Calculated properties

crystal	theory	magnitude of the transition state's imaginary frequency [cm-1]	C-H distance in the transition state (breaking bond) [Å]	N-H distance in the transition state (breaking bond) [Å]	H-H distance in the transition state (forming bond) [Å]
gas-phase reaction CH2CCHNH2 → CHCCHNH + H2	PBE0-D3(BJ)	1228	1.581	1.489	0.92